Computed values

1. NaCdPO4 (space group I-4), +3% biaxial strain in the (100) plane: HLE16 mean clamped-ion dielectric constant 2.142, isotropically averaged refractive index n(λ → ∞) 1.464
2. orthorhombic Ba2 Bi1 P3 Zn4 (space group C222, No. 21): HSE calculated energy gap 0.00 eV
3. tetragonal Ag1 Pd2 Zr1 (space group P4/mmm, No. 123): SevenNet-l3i5 (machine-learned potential) Voigt–Reuss–Hill shear modulus 22.27 GPa, Hill-averaged Young's modulus 63.25 GPa, second-order elastic constant C11 155.5 GPa, second-order elastic constant C12 147.7 GPa, second-order elastic constant C13 110.0 GPa, second-order elastic constant C33 150.2 GPa
4. trigonal C4 Hf2 Mo1 Si1 (space group P3m1, No. 156), under uniaxial strain of +2.25% in the [1-100] direction: optB88-vdW DOS within ~0.2 eV of EF 0.302 states/eV per atom, energy relative to the unstrained structure 3.736 meV/atom, uniaxial stress (+ tensile, − compressive) 3.975 GPa